Task: estimate the DFT (LDA) result for Ru2ZrGe (P4/mmm).
Answer: density of states within about 0.4 eV of the Fermi level 0.245 states/eV per atom

Q: What does HSE06+BSE give for strontium zinc oxide (Pnma) (at 8 GPa)?
A: The refractive index at 589 nm with excitons is 2.060.

Q: What does mBEEF give for InAl4PAs4 (R3m) (remark: doubtful: it includes the strain energy of another functional's geometry)?
A: The formation energy is -0.6 eV per atom.

Q: What does PET-OMAD-S (machine-learned potential) give for HfZrRu2Sb2 (P-4m2)?
A: The volume is 20 Å³ per atom.

Q: What does DFT (r2SCAN) give for Ti2Pd2Au2InAl (P-4m2)?
A: The volume is 16 Å³ per atom.

Q: What does DFT (PBEsol) give for Sr2AuAs (R3m)?
A: The formation energy is -0.8 eV per atom.

Q: What does GW (G0W0 from PBE) give for AuC2N3 (Cmcm) (+2.4% biaxial strain in the (001) plane)?
A: The calculated band gap is 4.2 eV.

Task: estimate the WC result for CsRb3H4Se4 (P1) (-2% uniaxial strain along [100]).
Answer: calculated band gap 2.5 eV